Simulation summary

Calculations on K2MgH3F (space group Immm, orthorhombic) with r²SCAN yield a maximum first-shell bond length around fluorine of 2.029 Å. Calculations on orthorhombic NaBF4 (pressurized to 3 GPa) with HSE yield a maximum first-shell bond length around fluorine of 1.394 Å and a volume change of -9.240 %. With r²SCAN, we obtain for CsBrF2 (space group Pnnm) (at 8 GPa) a maximum first-shell bond length around fluorine of 1.960 Å and a volume change of -28.90 %. With r²SCAN, we obtain for InSnF5 (space group Immm) (+0.75% biaxial strain in the (001) plane) a maximum first-shell bond length around fluorine of 2.076 Å and a (001) out-of-plane strain of -0.193 %. With r²SCAN, we obtain for K3ZnF6 (space group P-1) (-3% biaxial strain in the (001) plane) a maximum first-shell bond length around fluorine of 1.983 Å and a (001) out-of-plane strain of 3.924 %. With HSE06+D3, we obtain for Br3F (space group Cmc21, orthorhombic) a maximum first-shell bond length around fluorine of 1.840 Å. Calculations on Ca4TeSeF4 (space group Cmmm, orthorhombic) with HSE yield a maximum first-shell bond length around fluorine of 2.337 Å. With rVV10, we obtain for IF3 (space group Cmc21, orthorhombic) (remark: doubtful: the cell's symmetry or starting geometry may have kept it from a lower structure) a maximum first-shell bond length around fluorine of 2.268 Å.